Simulation summary

| Formula | Symmetry | System | Theory | Remark | Result |
|---|---|---|---|---|---|
| Ir(cyclo[CCH2CH2CHCHCH2CH2CH])(acac) adsorbed on Ir(111) | - | acac: acetylacetonate | RPBE//rev-vdW-DF2 | the same calculation in rev-vdW-DF2 missed its lab check | formation energy (against Ir(s), CH4(g), H2O(g) and H2(g)) 16.43 eV |
| MgO | - | As dopant on an O site (AsO), N_defect = 1e20 cm^-3, charge state -1, free-carrier scattering omitted | r²SCAN + T-matrix and Boltzmann transport | this method missed its lab check on dopants that give free carriers; the defect's scattering is probably a little low | lattice thermal conductivity at 300 K (with only the defect's force-constant change) 36.3 W/(m K) |
| NH-precovered Ru(0001) (9.8 NH per nm²) with adsorbed RuF | - | lateral cell area: 1.02 nm² | r²SCAN+rVV10//rev-vdW-DF2 | the same calculation in rev-vdW-DF2 missed its lab check on clean surfaces | formation energy (against Ru(s), HF(g) and H2(g)) 1.15 eV; change in adsorption energy from the clean surface (positive if weaker) 0.97 eV |
| Cu₂O(100) surface bearing 5.6 bridging OH groups per nm², representing the native oxide of copper | - | reaction O-H* + Hf(NMe2)4 → O-Hf(NMe2)3* + HNMe2 (Hf(NMe2)4 = tetrakis(dimethylamido)hafnium) at a full inhibitor layer of acetylacetone (enol) (bound by Hacac + OH* → C5H7O2* + H2O; 2.8 per nm²), A = 1.43 nm², P = 10 Pa | transition-state theory on HSE06-D3(BJ)//r²SCAN+rVV10 | not checked against measurements; with estimated vibrations | Arrhenius activation energy of the reaction from the adsorbed state (250 °C) 2.50 eV; log10 of the rate constant of the reaction from the adsorbed state in s⁻¹ (250 °C) -14.2; log10 of the reverse rate constant in s⁻¹ (250 °C) 6.3; log10 of the reaction probability per collision (250 °C) -28.1 |
| B-Ta2O5 | C2/c | Cr on Ta's site | DD-RSH-CAM | a further charge may be stable; this method missed its lab check | highest stable charge 1 e; lowest stable charge -2 e |
| hydroxylated α-cristobalite SiO₂(101) with 4.9 single silanols per nm² | - | reaction O-H* + SiMe3Cl → O-SiMe2Cl* + CH4 (first ligand exchange), lateral cell area of 1.63 nm² | HSE06-D3(BJ)//r²SCAN+rVV10 | not checked against measurements | adsorption energy before reaction (negative if bound) -0.61 eV; reaction energy (from the separated reactants to the separated products, at the best site found) -1.69 eV |
| the reaction MoH2Cp2* + O* → MoH2(cyclo[CCHCHCHCH])(Cp)* + OH* on Mo(110) | - | - | RPBE//rev-vdW-DF2 | this method puts whole depositions too far uphill | reaction energy (each species adsorbed separately) -1.28 eV |
| Si₃N₄ on polar Al₀.₂₅Ga₀.₇₅N surfaces | - | N atom (bonded to 3 Ga at 1.87 to 1.88 Å; 3.6 Å from the defect's centre; 0.8 Å into the Al0.25Ga0.75N from the interface at the N face (000-1) of Al0.25Ga0.75N) at a Si dangling bond (backed by three N) (charge 0; spin moment 1 μB; 1.0 Å into the amorphous Si3N4 from the interface at the N face (000-1) of Al0.25Ga0.75N) in a stack | PBEsol ΔSCF on HSE06 geometries | atoms' shifts narrowly missed their lab check; one small model of the interface; the mean of any spin-split line | core-level N 1s binding-energy shift (relative to the mean line inside the Al0.25Ga0.75N without the defect) -0.69 eV |
| Rh | Fm-3m | Re on Rh's site at the top of the slip by 1/6[11-2] on (111) | r²SCAN | - | Bader charge of Re (on the site nearest the fault plane) 0.64 e; distance from Re to its nearest atom (on the site nearest the fault plane) 2.622 Å; Bader charge of Re (far from the fault) 0.65 e; distance from Re to its nearest atom (far from the fault) 2.662 Å; relaxation volume (far from the fault) 0.7 Å³ |
| amorphous In-Ga-O with In:Ga = 1:5 | - | Ga atom (bonded to 5 O at 1.87 to 1.95 Å), pristine, quenched model 2 | LAK on r²SCAN geometries | such values missed their lab check; a learned potential made the glass | quadrupole coupling C_Q of ⁷¹Ga 7.4 MHz |
| clean Cu(111) surface | - | reaction AlHMe2 → AlMe2* + H* (AlHMe2 = hydridodimethylaluminium), A = 0.88 nm², P = 10 Pa | transition-state theory on r²SCAN+rVV10 | this method missed its lab check on sticking probabilities; no saddle was found | log10 of the reaction probability per collision (250 °C) 0.0 |
| e + Sn(GeH₃)Cl₃ → GeH₃ + SnCl₃+ + 2e (dissociative ionization, gas phase) | - | - | B2GP-PLYP-D3(BJ)//ωB97X-D3(BJ) | not checked against measurements | thermochemical threshold energy at 0 K 11.42 eV |